First-principles data

dolomite-type SrSn(BO3)2; r2SCAN; net magnetic moment 0.0 μB/atom
hexagonal CsMgBr3 [P63/mmc]; r2SCAN+rVV10; formation energy -1.9 eV/atom
monoclinic Mn9Co8Al18Ge [C2/m]; r2SCAN; volume 13 Å³/atom
orthorhombic Y3GaO(0 1 0) [Cmcm]; r2SCAN+rVV10; surface energy 1.2 J/m2
Ba2PtGa [R3m]; optB86b-vdW; volume 37 Å³/atom
tetragonal CoGa2(2 1 1) [P4/mmm]; r2SCAN; work function 4.5 eV
BaThO3 [Pnma]; r2SCAN; bulk modulus 117 GPa
monoclinic AlNbO4 [C2/m]; HSE06; calculated least direct gap 5.37 eV; calculated band gap with spin-orbit coupling 5.11 eV